Computed values

crystal, space group, system, method, result
trigonal RaSr2Hg6As6, P-31m, on the lattice of RaSr2Cd6As6, hybrid DFT (HSE06), computed band gap 0.00 eV
orthorhombic PbCd2SnSe4, Pmmm, -, SevenNet-l3i5 (machine-learned potential), formation energy per atom -0.47 eV per atom
hexagonal Zn4InAlO7, P63/mmc, -0.8% uniaxial strain along [1-100], DFT (PBEsol), atomic volume 11.5 Å3/atom
rhombohedral SiSb3, R-3m, -, DFT (r2SCAN), formation energy per atom 0.22 eV per atom